DFT results

Formula & Symmetry & Case & Method & Remark & Calculated largest energy gap near the Fermi level [eV] & Calculated energy gap between occupied and unoccupied states [eV] \\
\hline
Mg$_2$CdZnTe$_4$ & P1 & Al incorporated on the Zn sublattice (AlZn) (site 2 of 2), on 1 of 4 sublattice sites & GGA-PBE & - & 1.190 & 0.000 \\
CeHfO$_4$ & C2/c & neutral Ce antisite on the Hf site (CeHf), cell size N$_{atoms}$ = 24 & HSEsol & doubtful: the step to a band edge, which was taken from another method's bands, may not hold here & 3.686 & 3.686 \\
GaAl7N8 & Cm & - & r²SCAN & - & 4.693 & 4.693 \\
Ge$_3$Si$_8$P & Cm & two solute atoms far from each other & r²SCAN & - & 0.442 & 0.000 \\